Computed values

Compound, Case, Functional, Remark, Reaction energy from total electronic energies [eV], "ΔG_rxn (200 °C, each gas at 1 bar) [eV]", "ΔG_rxn (300 °C, each gas at 1 bar) [eV]", "ΔG_rxn (400 °C, each gas at 1 bar) [eV]"
the reaction Ti(CH3CH(CH3)O)4(g) + 2 SiH2Cl2(g) → TiSi2(s) + 4 CH3C(CH3)O(g) + 2 H2(g) + 4 HCl(g), -, optB88-vdW//rev-vdW-DF2, "this method missed its lab check, putting depositions too far uphill", 9.04, 3.43, 2.42, 1.41
reaction MoCp(CO)2(NO)(g) + 3 H2O(g) → Mo(s) + HCN(g) + 6 CO(g) + 5 H2(g), -, optB88-vdW//rev-vdW-DF2, "this method missed its lab check, putting depositions too far uphill", 7.47, 0.84, -0.27, -1.38
reaction 1/2 [RuCl2(CO)3]2(g) + HCOOH(g) → Ru(s) + CO2(g) + 3 CO(g) + 2 HCl(g), -, r²SCAN+rVV10//rev-vdW-DF2, "this method missed its lab check, putting depositions too far uphill", 3.55, 0.15, -0.47, -1.09
net reaction Mo(PF3)6(g) + 2SiHCl3(g) + 2H2(g) = MoSi2(s) + 6PF3(g) + 6HCl(g), -, optB88-vdW//rev-vdW-DF2, "this method missed its lab check, putting depositions too far uphill", 6.77, 1.09, 0.00, -1.07
reaction 2 Ru(chd)(CO)3(g) + 6 SiH3Cl(g) → Ru2Si3(s) + 2 chd(g) + 3 SiCl2(g) + 6 CO(g) + 9 H2(g), "chd: 1,3-cyclohexadiene", rev-vdW-DF2, "this method missed its lab check, putting depositions too far uphill", 5.92, -2.33, -3.87, -5.41
reaction Ti(N(CH3)2)2Cl2(g) + 11/3 [Al(CH3)2Cl]2(g) + 9/2 H2(g) → Al3Ti(s) + 11/3 Al(CH3)Cl2(g) + 2/3 AlCl3(g) + 2 CH3NCH2(g) + 11 CH4(g), -, r²SCAN+rVV10//rev-vdW-DF2, "this method missed its lab check, putting depositions too far uphill", 0.77, -3.88, -4.90, -5.87
reaction 1/2 [RhCl(PF3)2]2(g) + 1/6 (CH3)2NNH2(g) → Rh(s) + 2 PF3(g) + 1/3 HCN(g) + HCl(g), -, RPBE//rev-vdW-DF2, "this method missed its lab check, putting depositions too far uphill", 1.32, -0.92, -1.33, -1.74
the reaction TaI5(g) + 7/3 [AlCl3]2(g) + 7 H2(g) → Al3Ta(s) + 5/3 AlI3(g) + 14 HCl(g), -, r²SCAN+rVV10//rev-vdW-DF2, "this method missed its lab check, putting depositions too far uphill", 15.28, 11.35, 10.55, 9.76
the reaction IrH(PF3)4(g) + SiH3N(CH3)2(g) → IrSi(s) + HN(CH3)2(g) + 4 PF3(g) + 3/2 H2(g), -, optB88-vdW//rev-vdW-DF2, "this method missed its lab check, putting depositions too far uphill", 0.89, -2.49, -3.13, -3.77
reaction TiSi2(s) + SiH3N(CH3)2(g) → 2 SiC(s) + TiN(s) + Si(s) + 9/2 H2(g), -, optB88-vdW//rev-vdW-DF2, not checked against measurements, -2.63, -4.92, -5.25, -5.58
reaction Co(CH2CHCH2)(CO)3(g) + 4 SiH3Cl(g) → CoSi2(s) + CH3CHCH2(g) + 2 SiCl2(g) + 3 CO(g) + 11/2 H2(g), -, rev-vdW-DF2, "this method missed its lab check, putting depositions too far uphill", 2.87, -1.45, -2.27, -3.09
reaction TiCl4(g) + 5/2 [AlI3]2(g) + 7/2 H2(g) → TiAl(s) + 4 AlClI2(g) + 7 HI(g), -, rev-vdW-DF2, "this method missed its lab check, putting depositions too far uphill", 8.86, 5.36, 4.71, 4.07
reaction 2 RuAl(s) + Ru(dmbd)(CO)3(g) → Al2O3(s) + 3 Ru(s) + 13/2 C(s) + 5/2 CH4(g), "dmbd: 2,3-dimethylbutadiene", r²SCAN+rVV10//rev-vdW-DF2, "this method missed its lab check, putting depositions too far uphill", -11.71, -11.82, -11.82, -11.81
reaction Ir(CH2CHCHCH2)Cp(g) + 15/2 chd(g) → Ir(s) + 17/2 C6H6(g) + 4 H2(g) + 3 CH4(g), "chd: 1,3-cyclohexadiene", RPBE//rev-vdW-DF2, "this method missed its lab check, putting depositions too far uphill", -7.19, -12.05, -12.87, -13.69
reaction 2 Al3Ta(s) + Ta(CH3O)5(g) → 5/3 Al2O3(s) + 2/3 Al4C3(s) + 3 TaC(s) + 15/2 H2(g), -, RPBE//rev-vdW-DF2, "this method missed its lab check, putting depositions too far uphill", -9.40, -13.63, -14.15, -14.70
reaction Rh(s) + Al(CH3)3(g) → RhAl(s) + 3/4 C(s) + 9/4 CH4(g), -, r²SCAN+rVV10//rev-vdW-DF2, "this method missed its lab check, putting depositions too far uphill", -3.62, -3.93, -4.00, -4.06